First-principles data

Task: estimate the HSE06 result for a calcium atom occupying an yttrium lattice site neighboring a germanium atom occupying an yttrium lattice site in bixbyite yttrium oxide (remark: some electrons of Ca_Y–Ge_Y(-3) may be the host's own).
Answer: net spin moment (charge -3) 1 μB

Task: estimate the r2SCAN result for the (11$\bar{1}$) CaCuP$_4$O$_{12}$ surface (space group C2/c, monoclinic) (terminated by O (out of PO), with a half layer of P, 3 O, P (out of PO) and O beneath).
Answer: surface energy 0.93 J/m²

Task: estimate the HSE06 result for interstitial H in zinc-blende MgSe (space group F-43m).
Answer: transition level above valence band (+1/-1) 2.09 eV and transition level below conduction band (+1/-1) 1.57 eV

Q: What does r2SCAN+rVV10 give for the (01-11) surface of PdTe2 (space group P-3m1) (ending in Te over Pd)?
A: The surface energy is 0.60 J/m².

Task: estimate the HSE06 result for the (100) surface of Sr2MgWO6 (space group Fm-3m) (ending in Sr2O2 over MgWO4, from the bulk band edges).
Answer: ionization potential 5.58 eV

Task: estimate the r2SCAN with HSE06 band edges result for a hydrogen interstitial defect in SrSiN$_2$ (space group P2$_1$/c, monoclinic).
Answer: transition level above valence band (+1/-1) 2.32 eV and transition level below conduction band (+1/-1) 1.76 eV

Q: What does HSE06 give for the (112) Ag$_2$HgSiTe$_4$ surface (space group I$\bar{4}$2m, tetragonal) (terminated by 2 Te, with Te beneath, from the bulk band edges)?
A: The ionization potential is 5.53 eV.

Task: estimate the r2SCAN result for a cadmium atom occupying a gallium lattice site neighboring a lithium atom occupying a gallium lattice site in wurtzite gallium nitride (remark: the host may rearrange around Cd_Ga–Li_Ga(0)).
Answer: binding energy (positive if they attract) (Cd_Ga(0) + Li_Ga(0) → Cd_Ga–Li_Ga(0)) 0.27 eV